Calculations on Si5C (space group P-6m2) with PET-OMAD-S (machine-learned potential) yield a lowest optical phonon at the zone centre (negative if imaginary) of 64.27 cm⁻¹.
With DFT-PBEsol, we obtain for Al1 Ni2 Ta1 (space group Fm-3m, no. 225) a lowest optical phonon at the zone centre (negative if imaginary) of 126.2 cm⁻¹.
With DFT (r2SCAN), we obtain for Bi1 K3 Te4 (space group I-43m, no. 217) a lowest optical phonon at the zone centre (negative if imaginary) of 31.67 cm⁻¹.
With MACE-MPA-0 (machine-learned potential), we obtain for Cl2 La2 O1 S3 Sn2 (space group Pm, no. 6) a lowest optical phonon at the zone centre (negative if imaginary) of 34.37 cm⁻¹.
Calculations on P1 Pd1 Y1 (space group P63/mmc, no. 194) (cell parameters taken from LaPdP) with DFT-PBEsol yield a lowest optical phonon at the zone centre (negative if imaginary) of 68.90 cm⁻¹.
Calculations on ordered In0.25Al0.75P0.75As0.25 (space group Pmm2, no. 25) (at a pressure of 1.5 GPa) with DFT-PBEsol yield a lowest optical phonon at the zone centre (negative if imaginary) of 68.73 cm⁻¹, a mean electronic relative permittivity of 9.126 and a long-wavelength refractive index (mean over directions) of 3.021.
Calculations on FePt2Pd (space group P4/mmm) with DFT-PBEsol (remark: not the ground state) yield a lowest optical phonon at the zone centre (negative if imaginary) of 80.12 cm⁻¹.
Calculations on S4 Se2 Zr3 (space group C2/m, no. 12) (cell parameters taken from Sn3S4Se2) with r2SCAN+D3(BJ) yield a lowest optical phonon at the zone centre (negative if imaginary) of 58.38 cm⁻¹.
Calculations on Mo1 O4 Sn1 (space group P213, no. 198) with DFT (r2SCAN) yield a lowest optical phonon at the zone centre (negative if imaginary) of 52.45 cm⁻¹, a mean electronic relative permittivity of 4.339, a long-wavelength refractive index (mean over directions) of 2.083 and a birefringence (extraordinary less ordinary index) of 0.000.
Calculations on Mg4 Pb1 Se5 (space group Imm2, no. 44) (cell parameters taken from PbCd4Se5) with DFT (r2SCAN) yield a lowest optical phonon at the zone centre (negative if imaginary) of 35.21 cm⁻¹, a mean electronic relative permittivity of 4.899 and a long-wavelength refractive index (mean over directions) of 2.213.
With DFT-PBEsol, we obtain for As2 In6 P3 Sb1 (space group Cm, no. 8) a lowest optical phonon at the zone centre (negative if imaginary) of 32.40 cm⁻¹.
With HSEsol, we obtain for Co2 Ir1 Nb1 (space group P4/mmm, no. 123) (+1.6% (110) biaxial strain, out-of-plane dimension fixed) a lowest optical phonon at the zone centre (negative if imaginary) of 149.3 cm⁻¹.
With PET-OMat-S (machine-learned potential), we obtain for Au2 Ir2 Ni1 (space group R-3m, no. 166) a lowest optical phonon at the zone centre (negative if imaginary) of 45.14 cm⁻¹.
With hybrid DFT (HSE06), we obtain for Pt3 Zr5 (space group P-4m2, no. 115) a lowest optical phonon at the zone centre (negative if imaginary) of 74.89 cm⁻¹.
With DFT-PBEsol, we obtain for Be1 Se2 Te2 Zn3 (space group Pmm2, no. 25) a lowest optical phonon at the zone centre (negative if imaginary) of 48.11 cm⁻¹, a mean electronic relative permittivity of 7.950 and a long-wavelength refractive index (mean over directions) of 2.820.
With SevenNet-0 (machine-learned potential), we obtain for Ag2 Cd1 O4 (space group I41/a, no. 88) a lowest optical phonon at the zone centre (negative if imaginary) of 76.63 cm⁻¹.